Calculated properties

[DFT-HSE06] Rb2Cu2HfS4 [C222]: energy of formation = -1.21 eV/atom
[AM05] MgSbS [Pmn21] (remark: doubtful: it includes the strain energy of another functional's geometry): energy of formation = -0.52 eV/atom